Simulation summary

harmonic transition-state theory on RPBE//rev-vdW-DF2 predicts that the reaction WO2Cl2* + H* → WO2Cl* + HCl* on W(110) (remark: probably too high; no saddle, and the path may rise further) has a log10 of the site-normalized backward rate constant in s⁻¹ at unit coverages, 300 °C of 9.2. harmonic transition-state theory on r2SCAN+rVV10//rev-vdW-DF2 predicts that the decomposition of surface-bound Si2H6 to surface-bound SiH3SiH2 and H on Mo(110) with 10.7 coadsorbed O atoms per nm² (lateral cell area: 1.12 nm²) (remark: the same calculation in rev-vdW-DF2 missed its lab check on clean surfaces' barriers; the layer rearranges into a lower form than its reference; the layer rearranges into a higher form than its reference, and a lower one may exist; an adsorbed state may be short-lived; the layer has a lower arrangement that the search missed; the barrier may be too low, as DFT didn't follow the whole path) has a log10 of the site-normalized backward rate constant in s⁻¹ at unit coverages, 300 °C of -2.4.